DFT results

bare anatase-phase TiO2 (101) substrate, C atom (bonded to 3 H and N; one of 2 alike) of intact adsorbed SiMe3(NMe2), coverage 0.86 per nm² | r2SCAN ΔSCF on r2SCAN+rVV10 geometries (remark: not checked against measurements) | C 1s core-electron binding energy (CEBE) relative to that of C with 3 H and one N as bonded neighbours in the free Me3SiNMe2 molecule: -0.59 eV | initial-state component of the C 1s chemical shift with respect to C with one N and 3 H neighbours in N,N-dimethyltrimethylsilylamine vapour: 0.78 eV | final-state term of ΔEB(C 1s) relative to C bonded to 3 H and N in gaseous (CH3)3SiN(CH3)2: -1.37 eV
hydroxylated α-Al2O3(0001) (15.3 bridging OH/nm²), C atom (in a molecule with no bond to the surface; bonded to 3 H and C; one of 3 alike) of intact adsorbed (3-aminopropyl)triethoxysilane, coverage 0.73 per nm² | PBEsol ΔSCF on r2SCAN+rVV10 geometries (remark: not checked against measurements) | core-level C 1s binding-energy shift (relative to C bonded to 3 H and C in gaseous APTES): -0.32 eV
bare Si0.5Ge0.5(100), with buckled dimers (p(2×2)), C atom (bonded to H and 2 C, and to Si of the surface) of intact adsorbed RuCp2, coverage 0.82 per nm² | r2SCAN ΔSCF on r2SCAN+rVV10 geometries (remark: not checked against measurements; one random arrangement of the alloy; partly dissociated, with a bond stretched by over 18%) | core-level C 1s binding-energy shift (relative to C bonded to H, 2 C and Ru in gaseous RuCp2): -0.84 eV | initial-state part of the C 1s shift (relative to C bonded to H, 2 C and Ru in gaseous RuCp2): 1.09 eV | final-state (screening) part of the C 1s shift (relative to C bonded to H, 2 C and Ru in gaseous RuCp2): -1.93 eV
unpassivated silicon (100) in the p(2×2) tilted-dimer structure, C atom (in C6H16NSi; bonded to 3 H and C; one of 4 alike) of reacted SiH3(NiPr2) (split into C6H16NSi (on Si) and H (on Si)), coverage 0.85 per nm² | HSE06 ΔSCF on r2SCAN+rVV10 geometries (remark: not checked against measurements; other products may be lower) | C 1s core-level shift (CLS) from the line of C with bonds to 3 H and to C in gas-phase SiH3(NiPr2): 0.20 eV
clean m-ZrO2(-111), C atom (bonded to 3 H and In, and to Zr of the surface) of intact adsorbed InMe3, coverage 0.75 per nm² | r2SCAN ΔSCF on r2SCAN+rVV10 geometries (remark: not checked against measurements) | ΔBE(C 1s) vs. C bonded to 3 H and In in InMe3(g): -0.97 eV | ground-state (initial-state) contribution to the C 1s binding-energy shift relative to C bonded to 3 H and In in gaseous InMe3: 0.29 eV | final-state contribution to the C 1s core-level shift vs. C bonded to 3 H and In in gas-phase InMe3: -1.26 eV
clean Mo(110), C atom (bonded to N and 3 C) of intact adsorbed Ta(NtBu)(NEt2)3, coverage 0.65 per nm² | RPBE ΔSCF on r2SCAN+rVV10 geometries (remark: not checked against measurements) | core-level C 1s binding-energy shift (relative to C bonded to N and 3 C in gaseous Ta(NtBu)(NEt2)3, after adding the adsorbate-free surface's work function): -0.06 eV
diamond (carbon), Mg–Mg defect pair (MgC–MgC), charge -2, atom: C with 3 C at 1.48 to 1.59 Å and 2 Mg at 1.82 to 2.28 Å, 1.8 Å from the defect | HSE06 ΔSCF on r2SCAN geometries (remark: such values missed their lab check; one k-point can split like atoms by about 0.3 eV) | ΔEB(C 1s) relative to the perfect crystal: -3.78 eV
SiO2 on the polar faces of 4H-SiC, C atom (bonded to 3 Si at 1.77 to 1.78 Å; 2.1 Å from the defect's centre; 5.9 Å into the 4H-SiC from the interface at the C face (000-1) of 4H-SiC) at a Si vacancy (charge -3; spin moment 1 μB; 3.8 Å into the 4H-SiC from the interface at the C face (000-1) of 4H-SiC) in a stack | HSE06 ΔSCF (remark: atoms' shifts narrowly missed their lab check; one small model of the interface; the mean of any spin-split line) | C 1s binding energy minus its average over interior sites of the 4H-SiC without the defect: -3.13 eV
4H-carborundum (No. 186), O–Si defect pair (OC–SiC), 4H polytype, charge +2, on the C site with 4 Si at 1.88 to 1.90 Å and the C site with 4 Si at 1.89 Å, atom: C with 4 Si at 1.83 to 1.94 Å, 3.2 Å from the defect | PBEsol ΔSCF on r2SCAN geometries (remark: such values missed their lab check) | carbon 1s core-electron binding energy minus its value at the same site in the defect-free lattice: 1.05 eV | C 1s XPS chemical shift vs. the mean of all carbon sites in the defect-free crystal: 1.08 eV
clean Cu(111), C atom (bonded to H and C, and to 3 Cu of the surface; one of 2 alike) of intact adsorbed C2H2, coverage 1.14 per nm² | RPBE ΔSCF on r2SCAN+rVV10 geometries (remark: not checked against measurements) | C 1s CLS (ref. C bonded to H and C in gaseous C2H2, work function of the adsorbate-free surface added): -3.05 eV
amorphous HfO2 surface at a coverage of 6.7 F atoms per nm², C atom (bonded to 3 H and N; one of 4 alike) of intact adsorbed SiMe2(NMe2)2, coverage 0.84 per nm² | r2SCAN ΔSCF on r2SCAN+rVV10 geometries (remark: not checked against measurements; one small patch, and a learned potential made the glass; the surface is metastable, as it has a lower form) | C 1s core-level shift with respect to C bound to 3 H and N in gaseous bis(dimethylamino)dimethylsilane: 0.68 eV | initial-state contribution to ΔEB(C 1s), referenced to the C site with one N and 3 H neighbors in Si(CH3)2[N(CH3)2]2(g): 1.69 eV | C 1s core-level shift due to final-state relaxation (reference: carbon attached to 3 H and one N in an isolated SiMe2(NMe2)2 molecule): -1.01 eV
amorphous SiO2 bearing 2.1 trimethylsiloxy (OSiMe3) groups and 2.1 OH per nm², C atom (in C3H6O2; bonded to 2 H and 2 C) of reacted EtCOOH (turned into C4H9O2 (with CH3 from the slab, on Si)), coverage 0.69 per nm² | r2SCAN ΔSCF on r2SCAN+rVV10 geometries (remark: not checked against measurements; one small patch, and a learned potential made the glass; the surface is metastable, as it has a lower form; other products may be lower) | core-level C 1s binding-energy shift (relative to C bonded to 2 H and 2 C in gaseous EtCOOH): -1.85 eV | initial-state part of the C 1s shift (relative to C bonded to 2 H and 2 C in gaseous EtCOOH): -0.89 eV | final-state (screening) part of the C 1s shift (relative to C bonded to 2 H and 2 C in gaseous EtCOOH): -0.96 eV
pristine GaAs (110) facet, C atom (bonded to F and 2 C; one of 2 alike) of intact adsorbed hexafluorobutadiene, coverage 0.74 per nm² | PBEsol ΔSCF on r2SCAN+rVV10 geometries (remark: not checked against measurements; less sure, as electrons probably drifted into a level that the hole pulls down) | C 1s ΔBE relative to C bonded to 2 C and F in the isolated gas-phase C4F6 molecule: -2.24 eV
bare bixbyite Y2O3(111), C atom (bonded to H and 2 O, and to O of the surface) of intact adsorbed HCOOH, coverage 0.52 per nm² | r2SCAN ΔSCF on r2SCAN+rVV10 geometries (remark: not checked against measurements; at best metastable, as a reacted form is lower) | C 1s core-level binding energy shift ΔEB referenced to C coordinated by H and 2 O in the free HCOOH molecule: -2.29 eV | C 1s CLS, initial-state component, relative to C bonded to H and 2 O in HCOOH(g): -0.21 eV | ΔEFS(C 1s) relative to C bonded to H and 2 O in gaseous HCOOH: -2.08 eV
β-Si3N4(10-10) with 4.5 NH2 and 4.5 NH per nm², C atom (bonded to 3 H and Al; C-Al 1.96 Å) of intact adsorbed AlMe2Cl, coverage 0.76 per nm² | r2SCAN ΔSCF on r2SCAN+rVV10 geometries (remark: not checked against measurements) | C 1s photoelectron binding-energy shift ΔEb, taking C bonded to 3 H and Al in gaseous AlCl(CH3)2 as zero: -2.23 eV | initial-state part of the C 1s binding-energy shift relative to C bonded to 3 H and Al in gas-phase AlMe2Cl: -1.41 eV | C 1s core-level shift, final-state (screening) term, referenced to C bound to 3 H and Al in gaseous Al(CH3)2Cl: -0.82 eV
clean Rh(111), C atom (bonded to H and 2 C, and to Rh of the surface; one of 3 alike) of intact adsorbed Ru(EtCp)2, coverage 1.01 per nm² | PBEsol ΔSCF on r2SCAN+rVV10 geometries (remark: not checked against measurements; partly dissociated, with a bond stretched by over 18%) | core-level C 1s binding-energy shift (relative to C bonded to H, 2 C and Ru in gaseous Ru(EtCp)2, a mean over 3 such atoms, after adding the adsorbate-free surface's work function): -0.39 eV
(0001)-oriented wurtzite-phase ZnO, surface-hydroxylated to 5.6 bridging OH groups/nm², C atom (bonded to 2 H and C, and to O of the surface) of intact adsorbed C2H4, coverage 0.92 per nm² | HSE06 ΔSCF on r2SCAN+rVV10 geometries (remark: not checked against measurements; the slab has an unscreened polarization field; a bond of the surface opens) | C 1s core-level shift (CLS) from the line of C with bonds to 2 H and to C in gas-phase C2H4: -1.42 eV
pristine TiN (100) facet, C atom (bonded to 3 F, and to Ti of the surface) of intact adsorbed CF3, coverage 0.86 per nm² | PBEsol ΔSCF on r2SCAN+rVV10 geometries (remark: not checked against measurements) | C 1s BE shift from C with 4 bonded H neighbors in CH4 vapor (WF of the adsorbate-free surface added): 1.55 eV
clean cubic TaN(100) in a distorted geometry, C atom (bonded to 3 H and N; one of 2 alike) of intact adsorbed HNMe2, coverage 0.65 per nm² | r2SCAN ΔSCF on r2SCAN+rVV10 geometries (remark: not checked against measurements; the thin slab distorts; the surface is metastable, as it has a lower form; the slab is probably too thin, so it may be 0.4 eV off) | core-level C 1s binding-energy shift (relative to C bonded to 3 H and N in gaseous HNMe2, after adding the adsorbate-free surface's work function): -1.11 eV | initial-state part of the C 1s shift (relative to C bonded to 3 H and N in gaseous HNMe2, after adding the adsorbate-free surface's work function): 1.21 eV | final-state (screening) part of the C 1s shift (relative to C bonded to 3 H and N in gaseous HNMe2, after adding the adsorbate-free surface's work function): -2.32 eV
pristine AlN (10-10) facet, C atom (bonded to H and 2 C, and to Al of the surface; one of 2 alike) of adsorbed HfCp(NMe2)3 (with a ligand detached from its metal), coverage 0.59 per nm² | HSE06 ΔSCF on r2SCAN+rVV10 geometries (remark: not checked against measurements; partly dissociated, with a bond stretched by over 18%; at best metastable, as a reacted form is lower) | C 1s binding energy shift relative to C bonded to H, 2 C and Hf in gas-phase HfCp(NMe2)3: -0.58 eV
hexagonal boron nitride, C–vacancy defect pair (CB–VB), at the measured lattice, charge -2, atom: C with 3 N at 1.28 to 1.43 Å, part of the defect | HSE06 ΔSCF on r2SCAN geometries (remark: such values missed their lab check) | C 1s core-level binding energy shift relative to substitutional C on the N site in charge state -1: 6.63 eV
bare RuAl(110), C atom (bonded to H and 2 C) of intact adsorbed NiCp2, coverage 1.00 per nm² | r2SCAN ΔSCF on r2SCAN+rVV10 geometries (remark: not checked against measurements; partly dissociated, with a bond stretched by over 18%) | C 1s BE shift from C with 4 bonded H neighbors in CH4 vapor (WF of the adsorbate-free surface added): -2.56 eV | C 1s binding-energy shift excluding final-state relaxation, with the pre-adsorption surface work function added (reference: C bonded to 4 H in gas-phase CH4): 1.84 eV | final-state (FS) term of the C 1s CLS (ref. C bound to 4 H in CH4 gas, adsorbate-free surface WF added): -4.40 eV
Ru(0001)-p(2×2)-O (θ = 1/4, hcp sites), C atom (in C6H6, which has no bond to the surface; bonded to H and 2 C; one of 6 alike) of reacted (benzene)(1,3-cyclohexadiene)ruthenium (split into C6H8Ru (on O and Ru) and C6H6 (with no bond to the surface)), coverage 0.99 per nm² | PBEsol ΔSCF on r2SCAN+rVV10 geometries (remark: not checked against measurements; other products may be lower; a charge-transfer final state, so the main line may lie higher) | core-level C 1s binding-energy shift (relative to C bonded to H, 2 C and Ru in gaseous Ru(C6H6)(chd), a mean over 6 such atoms, after adding the adsorbate-free surface's work function): -0.89 eV
hydroxylated β-Ga2O3(010) (5.8 terminal OH/nm², 5.8 bridging OH/nm²), C atom (in C2H6GaO3; bonded to 3 H and O) of the adsorbed product of the step O-GaMe2* + O3 → O-GaMe(OOOMe)* (earlier: GaMe3 binds at O-H and loses Me as CH4), coverage 0.73 per nm² | PBEsol ΔSCF on r2SCAN+rVV10 geometries (remark: not checked against measurements; the product may have lower forms) | chemical shift ΔEb of the C 1s core level relative to C with 3 H and one Ga as bonded neighbours in an isolated Ga(CH3)3 molecule: 1.35 eV